Crystal, Symmetry, Theory, Result
ScCoIn, Cmcm, DFT (r2SCAN), interband ε2 (3 eV) 16; interband ε2 (5 eV) 10
RbNaTeF₆, P312, DFT (r2SCAN), nearest neighbours (Te–F) 2.08 Å; nearest neighbours (Na–F) 2.31 Å; nearest neighbours (Rb–F) 2.84 Å